FePtNi$_2$ (Cmmm) by EAM (force field) → atomic volume 11.4 Å³/atom